Calculated properties

crystal  system  functional  remark  result
β-Si3N4(0001) with respective NH2 and NH surface densities of 6.0 and 6.0 nm⁻²  reaction N-AlMeCl* + N2H4 → N-AlCl(NHNH2)* + CH4 (co-reactant's ligand exchange; following N-H* + AlMe2Cl → N-AlMeCl* + CH4; the grafted Al is bonded to one N and two NH2 of the surface), in-plane supercell area of 1.50 nm²  transition-state theory on r2SCAN+rVV10  this method missed its lab check on barriers  decadic logarithm of the rate of passage over the barrier (s⁻¹ per empty site) starting from gas at 1 Torr and 100 °C -8.5; decadic logarithm of the rate of passage over the barrier (s⁻¹ per empty site) starting from gas at 1 Torr and 200 °C -6.5; decadic logarithm of the rate of passage over the barrier (s⁻¹ per empty site) starting from gas at 1 Torr and 300 °C -5.1; decadic logarithm of the rate of passage over the barrier (s⁻¹ per empty site) starting from gas at 1 Torr and 400 °C -4.1; log_10 k(100 °C) for barrier crossing by the adsorbed reactant (k in s⁻¹) -5.3; log_10 k(200 °C) for barrier crossing by the adsorbed reactant (k in s⁻¹) -1.8
Si(100)-(2×1), with one H on each dimer atom  etch step (*Si)2(*SiH)SiH + CF3(g) → (*Si)2(*SiH)Si• + CHF3(g) (CF3• taking H), 1.18 nm² cell  transition-state theory on HSE06-D3(BJ)//r2SCAN+rVV10  this method missed its lab check on barriers; semilocal DFT tends to lower or remove radicals' barriers  log base 10 of the number of barrier crossings per second per open site from the gas at 25 °C and 1 Torr 3.7; log base 10 of the number of barrier crossings per second per open site from the gas at 250 °C and 1 Torr 3.3; log base 10 of the number of barrier crossings per second per open site from the gas at 600 °C and 1 Torr 3.3
Ge(111), with one H on each top Ge atom  etch step (*Ge)SiH2F + HCl(g) → *GeH + SiH2ClF(g) (HCl breaking the last Si-Ge back bond), 1.25 nm² cell  transition-state theory on rev-vdW-DF2//r2SCAN+rVV10  r2SCAN+rVV10 missed its lab check on barriers  log base 10 of the number of barrier crossings per second per open site from the gas at 25 °C and 1 Torr -12.0; log base 10 of the number of barrier crossings per second per open site from the gas at 250 °C and 1 Torr -5.9; log base 10 of the number of barrier crossings per second per open site from the gas at 600 °C and 1 Torr -2.5; log10 of the forward rate constant (s⁻¹) at 25 °C, starting from the adsorbed reactant -5.8; log10 of the forward rate constant (s⁻¹) at 250 °C, starting from the adsorbed reactant 1.4
amorphous SiO2 slab carrying 4.1 F atoms per nm² of surface  etch step (*O)SiF3 + ClF3(g) → *OClF2 + SiF4(g) (ClF3 breaking the last Si-O back bond; once the site has reacted with 2 HF), at the silicon atom originally bound to fluorine at 1.56, 1.57 and 1.57 Å and to oxygen at 1.60 Å, with the 1.60 Å bond being cleaved, 1.45 nm² slab model  transition-state theory on HSE06-D3(BJ)//r2SCAN+rVV10 with a CCSD(T) cluster correction  r2SCAN+rVV10 missed its lab check on barriers; a lower path may exist; one patch of a glass that a learned potential made; one site of one small amorphous model; the surface is metastable, as it has a lower form  log base 10 of the number of barrier crossings per second per open site from the gas at 25 °C and 1 Torr -19.4; log base 10 of the number of barrier crossings per second per open site from the gas at 250 °C and 1 Torr -11.3; log base 10 of the number of barrier crossings per second per open site from the gas at 600 °C and 1 Torr -6.8; log10 of the forward rate constant (s⁻¹) at 25 °C, starting from the adsorbed reactant -13.2; log10 of the forward rate constant (s⁻¹) at 250 °C, starting from the adsorbed reactant -3.1; log10 of the forward rate constant (s⁻¹) at 600 °C, starting from the adsorbed reactant 2.3
OH/H-terminated Si0.5Ge0.5(100) (OH on dimer Si, H on dimer Ge, on alternate sides of the row)  etch step (*GeH)(*Si)2Si(OH) + HF(g) → (*GeH)(*Si)SiF(OH) + *SiH (HF breaking the Si-Si back bond), Si site with starting neighbours O 1.66 Å, Si 2.35 Å, Si 2.37 Å, Ge 2.47 Å, cell area 1.22 nm²  transition-state theory on rev-vdW-DF2//r2SCAN+rVV10  r2SCAN+rVV10 missed its lab check on barriers; one random arrangement of the alloy  log10 of the rate in s⁻¹ at which a free site reacts over the barrier with the gas at 1 Torr, 25 °C -12.1; log10 of the rate in s⁻¹ at which a free site reacts over the barrier with the gas at 1 Torr, 250 °C -5.7; log10 of the rate in s⁻¹ at which a free site reacts over the barrier with the gas at 1 Torr, 600 °C -2.2; base-10 logarithm of the forward rate constant in s⁻¹ at 25 °C, with the adsorbed state as the initial state -12.1; base-10 logarithm of the forward rate constant in s⁻¹ at 250 °C, with the adsorbed state as the initial state -1.5; base-10 logarithm of the forward rate constant in s⁻¹ at 600 °C, with the adsorbed state as the initial state 4.2